r2SCAN meta-GGA predicts that a neutral Ga interstitial in BaZnGa [P-6m2] (24-atom cell) has a largest shift of a host atom of 1.762 Å.